Calculated properties

Compound & Space group & System & Method & Remark & Result \\
\hline
Ag2ZnSiO4 & Pc & (010) surface, ending in O over AgZnO & r2SCAN meta-GGA & - & filled surface-state position with respect to the VB maximum 0.45 eV; direction-averaged surface stress (tensile positive) 0.3 N/m \\
MgO & - & nitrogen–nitrogen complex (N_O–N_O) & PBE0 & N_O–N_O(+4) may not be converged & (4+/3+) transition level above the valence band 0.57 eV \\